Simulation summary

HSEsol predicts that the point defect Y_{In}⁰ (site 2 of 3) in Y6In5Ga in No. 12 (36-site supercell) has a N(E) within ~0.4 eV of E_F of 0.552 states/eV per atom.
HISS predicts that Sc4Rh2PdZn in No. 166 has a N(E) within ~0.4 eV of E_F of 0.414 states/eV per atom.
r2SCAN+D3(BJ) predicts that the (001) surface of GaAl2PAs2 in Immm (22.7 Å film) (remark: doubtful: it includes the strain energy of another functional's geometry) has a surface formation energy of 0.9 J/m^2.
PBEsol predicts that the point defect Na_{In}⁰ in NaInGe2O6 in No. 15 (supercell size: 40 atoms, reference: pure elements) has an E_f of 4.6 eV.